DFT results

Al3CoY3Si2 (P31m), neutral vacancy on the Si sublattice (V(Si)), 27-site supercell, all Δμ = 0 relative to the elemental phases by vdW-DF-cx (remark: doubtful: it includes the strain energy of another functional's geometry) -> defect formation enthalpy ΔH_f 2.6 eV
ordered Cd0.4Zn0.6S0.2Se0.8 (C2), neutral Zn-on-Cd antisite defect (Zn(Cd)), 40-site supercell, all Δμ = 0 relative to the elemental phases by LDA (remark: doubtful: it includes the strain energy of another functional's geometry) -> defect formation enthalpy ΔH_f 0.1 eV
AlB4P3As2 (R3m), neutral Al-on-B antisite defect (Al(B)) (site 4 of 4), 70-site supercell, all Δμ = 0 relative to the elemental phases by PBEsol -> defect formation enthalpy ΔH_f -0.1 eV
InAl5P2As4 (P1), neutral In-on-Al antisite (site 4 of 5), 24-atom cell, from the pure elements by r2SCAN -> defect formation enthalpy ΔH_f 0.6 eV
Zr4As3 (I-43d), neutral vacancy on the Zr sublattice (V(Zr)), 28-atom supercell, Zr-rich conditions by r2SCAN -> defect formation enthalpy ΔH_f 1.5 eV
Cu2SnBr6, neutral Br vacancy in a sheet, 36-atom cell, from the pure elements by r2SCAN -> defect formation enthalpy ΔH_f 1.6 eV
ordered Sn0.25Si0.25Ge0.5 (P3m1), neutral Ge-on-Si antisite defect (Ge(Si)) (next to 1 Ge and 3 Si), 32-site supercell, all Δμ = 0 relative to the elemental phases by r2SCAN -> defect formation enthalpy ΔH_f -0.1 eV
BaLiOH (P4/nmm), neutral vacancy on the H sublattice (V(H)), 32-site supercell, all Δμ = 0 relative to the elemental phases by PBEsol -> defect formation enthalpy ΔH_f 1.3 eV